Calculated properties

We ran r²SCAN+rVV10 on rev-vdW-DF2 geometries on an ordered monolayer of the carboxylic acid C13H23F3O2 (R-COOH → RCOO* + ½ H2, R = 12,12,12-trifluorododecyl) on (111) face of bare silver (Γ = 3.47 molecules nm⁻², 1/cell) (remark: not checked against measurements) and found that its grafting energy per molecule from the vapour onto the ungrafted surface (favourable when negative) is -1.43 eV and its work function of the unfunctionalized surface is 4.56 eV.
We ran rev-vdW-DF2 on an ordered monolayer of the alcohol C12H26O (R-OH → RO* + H*, R = dodecyl, H* on a surface anion) on bare AlN(10-10) (4.32 molecules per nm², 2 per cell) (remark: not checked against measurements) and found that its grafting energy per molecule from the vapour onto the ungrafted surface (favourable when negative) is -4.05 eV and its areal reaction energy ΔE/A (uncoated surface and gas as reference, ΔE < 0 favorable) is -17.5 eV/nm².
We ran optB88-vdW on rev-vdW-DF2 geometries on an ordered monolayer of the thiol C4H10S (R-SH → RS* + ½ H2, R = butyl) on bare CoSi2(111), ending in a Si-Co-Si trilayer (Γ = 4.1 molecules nm⁻², 2/cell) (remark: not checked against measurements) and found that its grafting energy per molecule from the vapour onto the ungrafted surface (favourable when negative) is -1.59 eV.
When an ordered monolayer of the thiol C8H18S (R-SH → RS* + H*, R = octyl, H* on a surface anion) on bare tetragonal SrTiO3(001), TiO2-ended (Γ = 4.95 molecules nm⁻², 3/cell) is calculated with rev-vdW-DF2 (remark: not checked against measurements; protons moved, so the layer isn't quite the equation's product), the grafting energy per molecule from the vapour onto the ungrafted surface (favourable when negative) is -1.63 eV and the areal reaction energy ΔE/A (uncoated surface and gas as reference, ΔE < 0 favorable) is -8.1 eV/nm².